DFT results

Task: estimate the MACE-MPA-0 (machine-learned potential) result for the neutral hafnium vacancy (site 2 of 2) in ordered Hf0.75Zr0.25O2 in C2/m (36-atom host supercell, chemical potentials taken from the elemental phases).
Answer: formation energy E_f 16.87 eV

Q: What does rev-vdW-DF2 give for a neutral molybdenum-on-tantalum antisite in MoNbSe8Ta2 in P-6m2 (36-atom host supercell, chemical potentials taken from the elemental phases) (remark: doubtful: it includes the strain energy of another functional's geometry)?
A: The formation energy E_f is 0.51 eV.

Q: What does SevenNet-l3i5+D3(BJ) (machine-learned potential) give for the neutral sulfur vacancy (site 1 of 4) in PtS4Se4Sn3 in Pm (24-atom host supercell, chemical potentials taken from the elemental phases)?
A: The formation energy E_f is 1.55 eV.

Task: estimate the rev-vdW-DF2 result for a neutral S vacancy in MnC2N2S2 in P-1 (28-atom cell, from the pure elements).
Answer: formation energy E_f 1.45 eV

Q: What does HSE06 give for a neutral nickel-on-tin antisite in NiPdSnZr in F-43m (32-atom host supercell, chemical potentials taken from the elemental phases) (remark: doubtful: it includes the strain energy of another functional's geometry)?
A: The formation energy E_f is 2.06 eV.

Q: What does LDA give for a neutral tellurium-on-zinc antisite (site 5 of 8) in ordered ZnS0.625Se0.25Te0.125 in P3m1 (48-atom host supercell, chemical potentials taken from the elemental phases) (remark: doubtful: it includes the strain energy of another functional's geometry)?
A: The formation energy E_f is 3.25 eV.

Q: What does MACE-MPA-0 (machine-learned potential) give for a neutral Te vacancy (site 4 of 4) in HgZn3Te4 in Pm (32-atom cell, from the pure elements)?
A: The formation energy E_f is 1.66 eV.

Task: estimate the r²SCAN result for the neutral phosphorus vacancy in P2Pd5Sr2 in P4/mmm (36-atom host supercell, chemical potentials taken from the elemental phases).
Answer: formation energy E_f 1.65 eV

Task: estimate the HSE06 result for the neutral boron vacancy in BY in Cmcm (supercell of 36 atoms, under boron-rich conditions) (remark: doubtful: it includes the strain energy of another functional's geometry).
Answer: formation energy E_f 2.31 eV

Q: What does OFR2 give for a neutral nickel-on-titanium antisite in BaNiP2Ti in I-4m2 (25-atom host supercell, chemical potentials taken from the elemental phases) (remark: doubtful: it includes the strain energy of another functional's geometry)?
A: The formation energy E_f is 1.90 eV.

Task: estimate the PBEsol result for a neutral H interstitial in Ti3Ga in Pm-3n (32-atom cell, Ga-rich).
Answer: formation energy E_f -0.53 eV

Q: What does r²SCAN give for the neutral platinum vacancy (site 1 of 3) in Pd3Pt5 in R-3m (supercell of 32 atoms, under palladium-rich conditions)?
A: The formation energy E_f is 1.14 eV.

Q: What does HSE06 give for neutral carbon at an interstitial site in GeIrTi in P-6m2 (36-atom host supercell, chemical potentials taken from the elemental phases) (remark: doubtful: it includes the strain energy of another functional's geometry)?
A: The formation energy E_f is 1.66 eV.

Q: What does r2SCAN+rVV10 give for a neutral nickel-on-copper antisite (next to 8 Cu and 4 Ni) in Co2Cu2Ni3 in I4mm (35-atom host supercell, chemical potentials taken from the elemental phases) (remark: doubtful: it includes the strain energy of another functional's geometry)?
A: The formation energy E_f is 0.10 eV.

Q: What does r2SCAN+SOC give for a neutral Te vacancy (site 3 of 3) in Hf5Se7Te3 in P3m1 (45-atom cell, from the pure elements) (remark: doubtful: it includes the strain energy of another functional's geometry)?
A: The formation energy E_f is 2.82 eV.

Q: What does rev-vdW-DF2 give for neutral boron at an interstitial site in AuPd2 in I4/mmm (supercell of 27 atoms, under palladium-rich conditions) (remark: doubtful: it includes the strain energy of another functional's geometry)?
A: The formation energy E_f is -0.71 eV.

Q: What does rVV10 give for a neutral zirconium-on-antimony antisite in Pd9Sb2Zr in P4/mmm (24-atom host supercell, chemical potentials taken from the elemental phases) (remark: doubtful: it includes the strain energy of another functional's geometry)?
A: The formation energy E_f is -1.98 eV.

Q: What does r2SCAN+rVV10 give for the neutral sodium vacancy in FrH2Na in P4/nmm (32-atom host supercell, chemical potentials taken from the elemental phases) (remark: doubtful: the cell's symmetry or starting geometry may have kept it from a lower structure)?
A: The formation energy E_f is 3.05 eV.

Task: estimate the r²SCAN result for a neutral antimony-on-phosphorus antisite in N2PSbTi4 in P-6m2 (32-atom host supercell, chemical potentials taken from the elemental phases).
Answer: formation energy E_f 2.48 eV

Task: estimate the r2SCAN+D3(BJ)-ATM result for the neutral barium vacancy in BaGeMg4Si2 in P4/mmm (32-atom host supercell, chemical potentials taken from the elemental phases).
Answer: formation energy E_f 3.41 eV

Task: estimate the rev-vdW-DF2 result for a neutral P interstitial in In2AlP3 in C222 (24-atom cell, from the pure elements) (remark: doubtful: it includes the strain energy of another functional's geometry).
Answer: formation energy E_f 3.16 eV

Task: estimate the PBEsol result for a neutral zirconium-on-aluminum antisite in AlC2Ta2Zr in P63/mmc (48-atom host supercell, chemical potentials taken from the elemental phases).
Answer: formation energy E_f 1.07 eV

Q: What does PBEsol give for a neutral selenium-on-chromium antisite (site 2 of 2) in Cr3Se4 in P-1 (supercell of 28 atoms, under chromium-rich conditions)?
A: The formation energy E_f is 3.04 eV.

Task: estimate the PBEsol result for a neutral La interstitial in La8SiGe5 in I-4 (28-atom cell, from the pure elements).
Answer: formation energy E_f 1.66 eV

Task: estimate the HSE06 result for a neutral Al-on-Rh antisite (14-fold site) in YRh4Ga2Al in R-3m (32-atom cell, from the pure elements) (remark: doubtful: it includes the strain energy of another functional's geometry).
Answer: formation energy E_f 2.01 eV

Q: What does MS0 give for a neutral Ni-on-Nb antisite in NbNi2Al in P63/mmc (32-atom cell, from the pure elements) (remark: doubtful: it includes the strain energy of another functional's geometry)?
A: The formation energy E_f is 2.06 eV.

Task: estimate the BEEF-vdW result for the neutral molybdenum vacancy (site 2 of 2) in Ir3Mo2Rh3 in P-6m2 (24-atom host supercell, chemical potentials taken from the elemental phases) (remark: doubtful: it includes the strain energy of another functional's geometry).
Answer: formation energy E_f 2.20 eV

Task: estimate the HSE06 result for a neutral Pt vacancy (next to 3 Ag and 9 Pt) in Pt4Ag in R-3m (35-atom cell, Ag-rich) (remark: doubtful: it includes the strain energy of another functional's geometry).
Answer: formation energy E_f 1.27 eV

Q: What does PBEsol give for neutral boron at an interstitial site in Fe4GaGe3 in R3 (32-atom host supercell, chemical potentials taken from the elemental phases)?
A: The formation energy E_f is 1.59 eV.

Task: estimate the HSE06 result for a neutral Si vacancy (next to 8 Nb and 2 V) in Nb4VSi3 in C2/c (32-atom cell, from the pure elements) (remark: doubtful: it includes the strain energy of another functional's geometry).
Answer: formation energy E_f 4.57 eV

Q: What does PBEsol give for a neutral Zn vacancy (site 1 of 4) in AgZn7Ga4 in P-3m1 (48-atom cell, from the pure elements) (remark: doubtful: the cell may not be fully relaxed)?
A: The formation energy E_f is 0.36 eV.

Q: What does r2SCAN+rVV10 give for a neutral In vacancy in Y6In2CO in Fm-3m (30-atom cell, from the pure elements)?
A: The formation energy E_f is 4.91 eV.